Computed values

FeRh (100) contact to CaO (100) by r2SCAN+rVV10 with HSE06 band edges (remark: this method failed a lab check: a barrier's change between two metals on one substrate) => barrier height ΦBn 2.48 eV, barrier height ΦBp 2.83 eV
Fm-3m Ag(111) on Fd-3m La2Hf2O7(110) by r2SCAN+rVV10 with HSE06 band edges (remark: this method failed a lab check: a barrier's change between two metals on one substrate) => barrier height ΦBn 2.59 eV, barrier height ΦBp 3.31 eV
Ti (10-11) contact to Li2O (111) by r2SCAN+rVV10 with HSE06 band edges (remark: this method failed a lab check: a barrier's change between two metals on one substrate) => barrier height ΦBn 2.44 eV, barrier height ΦBp 4.23 eV
Pm-3m FeCo(110) on Fm-3m HgF2(110) by r2SCAN+rVV10 with HSE06 band edges (remark: this method failed a lab check: a barrier's change between two metals on one substrate) => barrier height ΦBn -0.126 eV, barrier height ΦBp 2.61 eV
TiSb2 (101) contact to ScVO4 (101) by r2SCAN+rVV10 with HSE06 band edges (remark: this method failed a lab check: a barrier's change between two metals on one substrate) => barrier height ΦBn 0.347 eV, barrier height ΦBp 3.79 eV
Ir (100) contact to LaCuOS (102) by r2SCAN+rVV10 with HSE06 band edges (remark: this method failed a lab check: a barrier's change between two metals on one substrate) => barrier height ΦBn 1.81 eV, barrier height ΦBp 1.05 eV
CuAl (10-1) contact to AlGaN2 (010) [wurtzite (10-10)] by r2SCAN+rVV10 with HSE06 band edges (remark: this method failed a lab check: a barrier's change between two metals on one substrate) => barrier height ΦBn 1.99 eV, barrier height ΦBp 2.40 eV
V contact to Si (100) by r2SCAN with HSE06 band edges => barrier height ΦBn 0.442 eV, barrier height ΦBp 0.677 eV [expt.: V on Si: Schottky barrier for electrons = 0.7 eV (n-type)]
GaN/a-SiO2 interface by r2SCAN with hybrid band edges (remark: a learned potential made the glass; this method failed a lab check: barrier for electrons) => conduction band offset (CBO, SiO2 relative to GaN) 3.74 eV [expt.: the interface of GaN with SiO2 (amorphous): conduction band offset = 3.6 eV (in size, film)]
TaP (001) contact to FeS2 (100) by r2SCAN+rVV10 with HSE06 band edges (remark: this method failed a lab check: a barrier's change between two metals on one substrate) => barrier height ΦBn 0.466 eV, barrier height ΦBp 1.77 eV
PrCd (110) contact to BP (110) by r2SCAN+rVV10 with HSE06 band edges (remark: this method failed a lab check: a barrier's change between two metals on one substrate; 4f levels left out) => barrier height ΦBn 1.30 eV, barrier height ΦBp 0.649 eV
TiN (100) contact to BeAl2O4 (010) by r2SCAN+rVV10 with HSE06 band edges (remark: this method failed a lab check: a barrier's change between two metals on one substrate) => barrier height ΦBn 2.73 eV, barrier height ΦBp 5.68 eV